Computed values

We ran PBEsol on a (101) slab of CsCo2S2 (I4/mmm) (3.6 Å thin film) and found that its net magnetic moment is 0.18 μB per atom.
When a Ba_{i}^{×} center in Ba4Pd3 (I-43d) (28-atom cell, Ba-rich growth conditions) is calculated with r²SCAN+SOC (remark: doubtful: it includes the strain energy of another functional's geometry), the formation energy is 1.89 eV.
When a Cu_{Zn}^{×} center (4-fold site) in Ca2Cu4Zn3Al (P-4m2) (30-atom supercell) is calculated with optPBE-vdW, the density of states within about 0.4 eV of the Fermi level is 0.442 states/eV per atom.
We ran r2SCAN on a Mn_{Li} center in tavorite LiNiSO4F (substituted fraction x = 1/4) (remark: doubtful: the moment doesn't fit the electron count, so bands are partly filled on this k-mesh) and found that its net spin moment of the cell is 5.03 μB and its largest spin moment on one atom is 4.300 μB.
When a V_{Te}^{×} center (next to 2 Mg, 3 Pb and 1 Sn) in MgPb3Sn2Te6 (P-1) (36-atom supercell) is calculated with optB86b-vdW, the computed widest gap near the Fermi level is 0.621 eV and the computed gap between filled and empty levels is 0.621 eV.
We ran PBEsol+DMFT on Si substituting for Ge in CrCoGe (P63/mmc) (1 in 12) and found that its largest lasting moment of a d shell in the paramagnet is 2.899 μB and its largest instantaneous moment of a d shell is 3.286 μB.
When a (001)-oriented film of HfTi2VO8 (around 10 Å in thickness, indices relative to the ordered structure's axes, outermost O exchanged for Se) is calculated with HISS, the net magnetic moment is 0.12 μB per atom.
When a V_{N}^{×} center in Mg3MnN3 (P-3) (42-atom supercell, elemental reference states) is calculated with PBEsol, the formation energy is 2.80 eV.
We ran r2SCAN on a neutral Cu vacancy in NiCu (P63/mmc) (36-atom cell) and found that its density of states within about 0.4 eV of the Fermi level is 1.171 states/eV per atom.
When Cd substituting for Sc in Ba2ScAgO4 (P4/mmm) (1 in 4) is calculated with HSE06, the computed widest gap near the Fermi level is 2.535 eV and the computed gap between filled and empty levels is 0.000 eV.
When the (11-20) surface of KLiS (P63/mmc) (8.3 Å film) is calculated with BEEF-vdW, the electron affinity is 2.29 eV.
We ran SG4 on Au2Zn3 (Fdd2) and found that its density of states within about 0.2 eV of the Fermi level is 0.254 states/eV per atom.